Formula & Symmetry & System & Theory & Remark & Result \\
\hline
Ga$_5$N$_3$O$_3$ & Pmm2, No. 25 & - & GGA-PBEsol & doubtful & hole effective mass m$_h$* harmonically averaged over directions 2.164 mₑ \\
PbGe4O9 & C2 & +1.2% uniaxial strain along [100] & GGA-PBEsol & doubtful & hole effective mass m$_h$* harmonically averaged over directions 2.986 mₑ \\
C$_6$H$_{12}$As$_2$O$_8$ & P$\bar{1}$, No. 2 & - & r²SCAN+D3(BJ) & doubtful & hole effective mass m$_h$* harmonically averaged over directions 7.371 mₑ \\
C$_5$H$_4$N$_2$O$_3$S$_2$ & P$\bar{1}$, No. 2 & -2.4% (001) biaxial strain & r²SCAN+D3(BJ) & doubtful & hole effective mass m$_h$* harmonically averaged over directions 1.757 mₑ \\
CaLaBiZrO6 & R3 & - & GGA-PBEsol & - & hole effective mass m$_h$* harmonically averaged over directions 2.418 mₑ; median energy of optical transitions 6.845 eV \\
Mg$_4$SnTe$_4$Se & Cm, No. 8 & - & GGA-PBEsol & - & hole effective mass m$_h$* harmonically averaged over directions 0.925 mₑ \\
AsFCl₂ & Cm & - & r²SCAN+D3(BJ) & doubtful: it relaxed to a cell whose proportions differ from the given one's by over 8% & hole effective mass m$_h$* harmonically averaged over directions 1.561 mₑ; Hill shear modulus 3.99 GPa; modulus of elasticity (Hill average) 10.38 GPa; ν (Hill average) 0.300 \\
CdZrF$_6$ & Cmme, No. 67 & - & optB88-vdW & - & hole effective mass m$_h$* harmonically averaged over directions 2.529 mₑ \\
akimotoite (MgSiO3) & R-3 & - & GGA-PBEsol & doubtful & hole effective mass m$_h$* harmonically averaged over directions 2.300 mₑ \\
C16H12Se2 & P21 & - & LDA & doubtful & hole effective mass m$_h$* harmonically averaged over directions 3.568 mₑ \\
NiAs-type MgTe & P63/mmc & -0.5% uniaxial strain along [1-100] & GLLB-SC & - & hole effective mass m$_h$* harmonically averaged over directions 0.369 mₑ \\
Ne & Im-3m & at 2 GPa & r²SCAN+D3(BJ) & doubtful & hole effective mass m$_h$* harmonically averaged over directions 4.053 mₑ \\